DFT results

[r²SCAN] Zr2NiSb in P21/m: plasma energy = 2.76 eV, rms band velocity at the Fermi level = 2.84 ×10⁵ m/s, product of electrical resistivity ρ and carrier mean free path λ = 19.6 ×10⁻¹⁶ Ω m², min. plasma freq. = 1.77 eV, maximum plasma frequency = 3.71 eV, ρ_0λ along the best axis = 11.2 ×10⁻¹⁶ Ω m²
[r2SCAN+U] CaMn2Cm2Ti2O12 in P1: total magnetization = 0.00 μB per formula unit